First-principles data

We ran r2SCAN+rVV10 on BaSm₂S₄ (space group Pnma) (T/K = 300) and found that its median speed of the phonons responsible for heat conduction along the easiest heat-flow direction is 1.9 km s⁻¹ and its median phonon scattering time for heat-carrying modes in the direction of best heat conduction is 9.8 ps.

When Ca₂MoF₈ (space group C2/m) (T/K = 300) is calculated with r2SCAN+U, the median heat-carrier speed in the least thermally conductive direction is 1.8 km s⁻¹ and the τ_median of heat carriers along the axis of smallest κ is 9.9 ps.

When La₂GeI₂ (space group P3̄m1) (T/K = 300) is calculated with r2SCAN+rVV10, the median speed of the phonons responsible for heat conduction along the easiest heat-flow direction is 1.3 km s⁻¹ and the median phonon scattering time for heat-carrying modes in the direction of best heat conduction is 18 ps.

When MnPdAsO6 (space group C2/c) (at 300 K) is calculated with r2SCAN+U, the median speed of the phonons responsible for heat conduction along the easiest heat-flow direction is 3.2 km s⁻¹ and the median phonon scattering time for heat-carrying modes in the direction of best heat conduction is 8.8 ps.

We ran r²SCAN on Gd2Hf2O5S2 (space group I4/mmm) (at 600 K) and found that its median speed of the phonons responsible for heat conduction along the easiest heat-flow direction is 2.2 km s⁻¹ and its median phonon scattering time for heat-carrying modes in the direction of best heat conduction is 7.1 ps.

We ran r2SCAN+rVV10 on Rb₂PbTh₂Te₆ (space group C2/m) (T/K = 300) and found that its median speed of the phonons responsible for heat conduction along the easiest heat-flow direction is 1.1 km s⁻¹ and its median phonon scattering time for heat-carrying modes in the direction of best heat conduction is 15 ps.

When CoAuO₂ (space group P6₃/mmc) (T/K = 600) is calculated with r2SCAN+U, the median heat-carrier speed in the least thermally conductive direction is 2.3 km s⁻¹ and the τ_median of heat carriers along the axis of smallest κ is 20 ps.

We ran r2SCAN+rVV10 on Nb₃SeBr₇ (space group P3m1) (T/K = 600) and found that its median speed of the phonons responsible for heat conduction along the easiest heat-flow direction is 1.9 km s⁻¹ and its median phonon scattering time for heat-carrying modes in the direction of best heat conduction is 8.6 ps.

We ran r²SCAN on Al₅P₃Se₃ (space group Pmm2) (T/K = 300) and found that its median speed of the phonons responsible for heat conduction along the easiest heat-flow direction is 2.2 km s⁻¹ and its median phonon scattering time for heat-carrying modes in the direction of best heat conduction is 19 ps.

When Ta₃SBr₇ (space group Cm) (T/K = 600) is calculated with r2SCAN+rVV10, the median speed of the phonons responsible for heat conduction along the easiest heat-flow direction is 1.9 km s⁻¹ and the median phonon scattering time for heat-carrying modes in the direction of best heat conduction is 11 ps.

When α-cobalt(II) iodide (space group P3̄m1) (T/K = 300) is calculated with r2SCAN+U+rVV10, the median heat-carrier speed in the least thermally conductive direction is 1.2 km s⁻¹ and the τ_median of heat carriers along the axis of smallest κ is 29 ps.

We ran r2SCAN+rVV10 on Mg₂Al₂Se₄S (space group P3̄m1) (T/K = 300) and found that its median speed of the phonons responsible for heat conduction along the easiest heat-flow direction is 2.0 km s⁻¹ and its median phonon scattering time for heat-carrying modes in the direction of best heat conduction is 9.0 ps.

When AgPdF₃ (space group P2₁/m) (T/K = 300) is calculated with r²SCAN, the median speed of the phonons responsible for heat conduction along the easiest heat-flow direction is 1.7 km s⁻¹ and the median phonon scattering time for heat-carrying modes in the direction of best heat conduction is 1.4 ps.

When Bi2Te2S (space group P21/m) (at 300 K) is calculated with r2SCAN+rVV10, the median speed of the phonons responsible for heat conduction along the easiest heat-flow direction is 1.1 km s⁻¹ and the median phonon scattering time for heat-carrying modes in the direction of best heat conduction is 2.3 ps.

When LiAlP₂S₆ (space group C2/c) (T/K = 600) is calculated with r2SCAN+rVV10, the median heat-carrier speed in the least thermally conductive direction is 2.0 km s⁻¹ and the τ_median of heat carriers along the axis of smallest κ is 12 ps.

When ScWN₃ (space group P2₁/m) (T/K = 600) is calculated with r²SCAN, the median speed of the phonons responsible for heat conduction along the easiest heat-flow direction is 2.6 km s⁻¹ and the median phonon scattering time for heat-carrying modes in the direction of best heat conduction is 3.8 ps.

We ran r²SCAN on SrAuScS₃ (space group P2₁/m) (T/K = 300) and found that its median speed of the phonons responsible for heat conduction along the easiest heat-flow direction is 1.6 km s⁻¹ and its median phonon scattering time for heat-carrying modes in the direction of best heat conduction is 5.7 ps.

When BaTa₂O₆ (barium metatantalate) (space group C2/m) (T/K = 300) is calculated with r²SCAN, the median heat-carrier speed in the least thermally conductive direction is 1.4 km s⁻¹ and the τ_median of heat carriers along the axis of smallest κ is 16 ps.

When Mn(CO₃)₂ (manganese(IV) carbonate) (space group P2₁/c) (T/K = 300) is calculated with r2SCAN+U, the median heat-carrier speed in the least thermally conductive direction is 2.2 km s⁻¹ and the τ_median of heat carriers along the axis of smallest κ is 12 ps.

We ran r2SCAN+rVV10 on Cu₂MoSe₄ (space group I4̄2m) (T/K = 300) and found that its median heat-carrier speed in the least thermally conductive direction is 1.1 km s⁻¹ and its τ_median of heat carriers along the axis of smallest κ is 46 ps.

We ran r2SCAN+rVV10 on Sr₂Bi₂Se₅ (space group P3̄m1) (T/K = 300) and found that its median speed of the phonons responsible for heat conduction along the easiest heat-flow direction is 1.1 km s⁻¹ and its median phonon scattering time for heat-carrying modes in the direction of best heat conduction is 9.0 ps.

When hexagonal boron nitride (T/K = 300) is calculated with r2SCAN+rVV10, the median heat-carrier speed in the least thermally conductive direction is 2.3 km s⁻¹ and the τ_median of heat carriers along the axis of smallest κ is 7.2 ps.

We ran r²SCAN on Na₂BeB₂O₅ (space group C2/c) (T/K = 600) and found that its median speed of the phonons responsible for heat conduction along the easiest heat-flow direction is 2.4 km s⁻¹ and its median phonon scattering time for heat-carrying modes in the direction of best heat conduction is 0.79 ps.

When α-VO(SO4) (space group P4/n) (at 300 K) is calculated with r2SCAN+U+rVV10, the median heat-carrier speed in the least thermally conductive direction is 2.0 km s⁻¹ and the τ_median of heat carriers along the axis of smallest κ is 6.8 ps.

We ran r²SCAN on Ce₃AgGeS₇ (space group P6₃) (T/K = 300) and found that its median heat-carrier speed in the least thermally conductive direction is 1.6 km s⁻¹ and its τ_median of heat carriers along the axis of smallest κ is 14 ps.

When NdYb₃S₆ (space group P2₁/m) (T/K = 600) is calculated with r2SCAN+rVV10, the median speed of the phonons responsible for heat conduction along the easiest heat-flow direction is 1.4 km s⁻¹ and the median phonon scattering time for heat-carrying modes in the direction of best heat conduction is 5.7 ps.

When PdPtTeO₆ (space group P3̄1c) (T/K = 300) is calculated with r²SCAN, the median speed of the phonons responsible for heat conduction along the easiest heat-flow direction is 2.3 km s⁻¹ and the median phonon scattering time for heat-carrying modes in the direction of best heat conduction is 27 ps.

When SbTeI (antimony telluroiodide) (space group C2/m) (T/K = 300) is calculated with r2SCAN+rVV10, the median speed of the phonons responsible for heat conduction along the easiest heat-flow direction is 1.2 km s⁻¹ and the median phonon scattering time for heat-carrying modes in the direction of best heat conduction is 7.7 ps.

When Sc2SiO5 (space group I41/amd) (at 300 K) is calculated with r²SCAN, the median heat-carrier speed in the least thermally conductive direction is 3.2 km s⁻¹ and the τ_median of heat carriers along the axis of smallest κ is 7.8 ps.

When TeS₂ (tellurium disulfide) (space group C2) (T/K = 300) is calculated with r2SCAN+rVV10, the median heat-carrier speed in the least thermally conductive direction is 0.97 km s⁻¹ and the τ_median of heat carriers along the axis of smallest κ is 7.4 ps.

When IrAsS4 (space group C2/m) (at 600 K) is calculated with r2SCAN+rVV10, the median speed of the phonons responsible for heat conduction along the easiest heat-flow direction is 2.8 km s⁻¹ and the median phonon scattering time for heat-carrying modes in the direction of best heat conduction is 7.8 ps.

When Cs₂LiPO₄ (space group Cmc2₁) (T/K = 300) is calculated with r²SCAN, the median speed of the phonons responsible for heat conduction along the easiest heat-flow direction is 1.6 km s⁻¹ and the median phonon scattering time for heat-carrying modes in the direction of best heat conduction is 7.2 ps.